DFT results

Compound; Symmetry; Theory; CIE 1976 lightness; Redness (a*); Color parameter b*; Chroma (C*ab)
Ti-Pd-In compound Ti₄PdIn; P4/mmm, No. 123; r2SCAN; 80; 0.00; 7; 7
Hf-Pt-Cu compound HfPt₈Cu₂; C2/m, No. 12; r2SCAN; 84; 0.00; 6; 6
calcium nickel phosphide CaNi₅P₃; Cmcm, No. 63; r2SCAN; 78; -4; 8; 8
Y-Mg-Ga compound YMgGa₂; P4/mmm, No. 123; r2SCAN; 86; -1; 1; 2